a shorted capacitor of wurtzite Al0.67Sc0.33N (0001) between Rh-ended RhAl(001) electrodes, 8 cation planes thick, ordered alloy with zigzag chains of the rarer cation, CsCl-type RhAl strained to fit the film, abrupt single-domain model, at the interface that the polarization points toward; r2SCAN+rVV10 (remark: not checked against measurements; the electrode is strained by up to 5.3%); areal density of contacts from the film's N to the electrode's Rh 7.2 per nm²; shortest length of contacts from the film's N to the electrode's Rh 2.38 Å; mean length of contacts from the film's N to the electrode's Rh 2.44 Å; areal density of contacts from the film's Al to the electrode's Rh 21.7 per nm²; shortest length of contacts from the film's Al to the electrode's Rh 2.47 Å; mean length of contacts from the film's Al to the electrode's Rh 2.69 Å